DFT results

hexagonal Ta$_{3}$CN$_{2}$ [P$\bar{6}$m2], O$_{N}$ (site 1 of 2), 1/16 substitution | MACE-MPA-0 (machine-learned potential) | substitutional energy -0.58 eV
SrPt3P [C2/m] | HSE06 | density of states N(E) averaged over approximately E$_{F}$ ± 0.4 eV 0.322 states/eV per atom
RuIr3 [P63/mmc], (10-11) surface, 9.6 Å film | optB88-vdW | work function φ 4.70 eV
rhombohedral Pt$_{3}$AuAs$_{8}$ [R$\bar{3}$], neutral V$_{As}$ (next to 1 As, 1 Au and 2 Pt), simulation box of 24 atoms | r²SCAN | mean outward relaxation of the nearest neighbours around the defect -0.074 angstrom | maximum change in position of a host atom 0.348 angstrom
monoclinic YC [C2/m], (010) face, 8.7 Å slab | HSE06 | density of states N(E) averaged over approximately E$_{F}$ ± 0.2 eV 0.610 states/eV per atom
orthorhombic Sc$_{2}$IrCoGa$_{4}$ [Amm2], (010) face, 10.2 Å slab | r²SCAN | density of states N(E) averaged over approximately E$_{F}$ ± 0.2 eV 0.728 states/eV per atom
monoclinic ordered HfS$_{1.75}$Se$_{0.25}$ [Cm], isolated sheet, 2L | r²SCAN+D3(BJ) | electron affinity 5.10 eV
triclinic LaAg$_{9}$Zn$_{3}$ [P$\bar{1}$], Mg$_{Ag}$ (10-fold site), 1/18 substitution | PBEsol | density of states N(E) averaged over approximately E$_{F}$ ± 0.4 eV 0.412 states/eV per atom
tetragonal YSi$_{3}$ [I4/mmm], Sc$_{Y}$ (17-fold site), 1/8 substitution | PBEsol | density of states N(E) averaged over approximately E$_{F}$ ± 0.4 eV 0.381 states/eV per atom
orthorhombic ZrPd$_{2}$Cu [Pmmn], Hf$_{Zr}$, 1/8 substitution | r²SCAN | substitutional energy -0.05 eV
Ca3MgO8 [R-3] | TASK | calculated E$_{gap}$ 4.72 eV
triclinic ordered Ta$_{0.5}$Nb$_{0.5}$As$_{2}$ [P1] | r²SCAN | G$_{VRH}$ 101.1 GPa | aggregate Young's modulus Y (VRH) 244.0 GPa | VRH Poisson's ratio 0.207 | longitudinal sound velocity v$_{l}$ (polycrystalline) 5.591 km/s | polycrystalline shear wave velocity 3.398 km/s | Debye temperature (elastic) 425.4 K
rhombohedral Sn$_{2}$HfSiO$_{6}$ [R3], isolated sheet, 2L | rVV10 | cleavage energy 0.35 J m⁻²
TiVO4 [Pmc21], Bi substituting for V, 1 in 4 | LDA | net spin magnetic moment per cell 2 μ_B | maximum spin magnetic moment on a single atom 1.016 μ_B
Ga5Al3AsSb7 [Pmm2], neutral Ga-on-Al antisite (site 2 of 3), 32-atom cell, from the pure elements | r²SCAN+D4 | E$_{form}$ 0.05 eV
monoclinic ordered HfSe$_{1.2}$Te$_{0.8}$ [Cm], isolated sheet, layer number N = 1 | HSE06+D3(BJ) | calculated minimum direct band gap 0.532 eV
rhombohedral AgCuF$_{6}$ [R$\bar{3}$], Cd$_{Cu}$, 1/4 substitution | PBEsol | net spin magnetic moment per cell 0.992 μ_B | maximum spin magnetic moment on a single atom 0.348 μ_B
monoclinic La$_{4}$SnSbSe$_{2}$ [P2/m], neutral Sb$_{Se}$ (site 2 of 2), simulation box of 32 atoms | optPBE-vdW | density of states N(E) averaged over approximately E$_{F}$ ± 0.4 eV 0.362 states/eV per atom
tetragonal Y$_{3}$PdAg$_{2}$ [P4/mmm] | optB88-vdW (remark: doubtful: it includes the strain energy of another functional's geometry) | formation energy from the elements -0.56 eV/atom
tetragonal Fe$_{5}$Sn$_{7}$ [I4mm] | PBEsol | density of states N(E) averaged over approximately E$_{F}$ ± 0.4 eV 0.760 states/eV per atom | electron spin polarization in an energy window around E$_{F}$ -44.41 % | maximum spin magnetic moment on a single atom 1.780 μ_B
Ti2PtNiGe2 [P-4m2], neutral Ge-on-Ni antisite, 24-atom cell | CAM-B3LYP (remark: doubtful: the moment doesn't fit the electron count, so bands are partly filled on this k-mesh) | calculated energy of the lowest unoccupied state relative to the highest occupied state 0.000 eV | net spin magnetic moment per cell 3.75 μ_B | maximum spin magnetic moment on a single atom 0.700 μ_B
tetragonal YPd$_{3}$Au$_{4}$ [I4/mmm] | MACE-MPA-0 (machine-learned potential) | lowest zone-center optical phonon frequency (negative if imaginary) 61.54 cm-1
monoclinic ordered InP$_{0.5}$Sb$_{0.5}$ [C2], (100) face, 4.4 Å slab | PBEsol | electron affinity 3.67 eV
trigonal Ni$_{2}$AgIn$_{2}$ [P$\bar{3}$m1], (0001) face, 10.4 Å slab | r²SCAN | E$_{surf}$ 1.14 J m⁻²
TaCsP2O8 [C2/m], chlorine-on-oxygen substitution (Cl_O) (site 2 of 3), site fraction 1/24 | LDA (remark: doubtful: the moment doesn't fit the electron count, so bands are partly filled on this k-mesh) | net spin magnetic moment per cell 0.782 μ_B | maximum spin magnetic moment on a single atom 0.215 μ_B
trigonal Yb$_{3}$Si$_{5}$ [P31m], Sn$_{Si}$ (3-fold site), 1/15 substitution | PBEsol | density of states N(E) averaged over approximately E$_{F}$ ± 0.4 eV 3.416 states/eV per atom
trigonal Sn$_{2}$Ge$_{3}$C [P3m1] | PBEsol | density of states N(E) averaged over approximately E$_{F}$ ± 0.4 eV 0.159 states/eV per atom
Ti3Si [Cmcm], Ga substituting for Si, 1 in 8 | HSE06 | density of states N(E) averaged over approximately E$_{F}$ ± 0.4 eV 0.590 states/eV per atom
rhombohedral Cu$_{5}$Ge [R32], neutral V$_{Cu}$ (next to 9 Cu and 3 Ge), simulation box of 24 atoms | SG4 | density of states N(E) averaged over approximately E$_{F}$ ± 0.4 eV 0.289 states/eV per atom
hexagonal VMo$_{2}$TaS$_{8}$ [P$\bar{6}$m2], neutral Ta$_{Mo}$, simulation box of 36 atoms | rVV10 | density of states N(E) averaged over approximately E$_{F}$ ± 0.4 eV 0.392 states/eV per atom | electron spin polarization in an energy window around E$_{F}$ -12.92 % | net spin magnetic moment per cell 2.681 μ_B | maximum spin magnetic moment on a single atom 0.822 μ_B
Mn3Sn [P63/mmc], (10-10) surface, 13.9 Å film | PBEsol (remark: doubtful) | work function φ 4.46 eV
orthorhombic Ta$_{5}$Si$_{3}$ [Fmmm], Sb$_{Ta}$ (4-fold site), 1/20 substitution | MS0 | density of states N(E) averaged over approximately E$_{F}$ ± 0.4 eV 0.397 states/eV per atom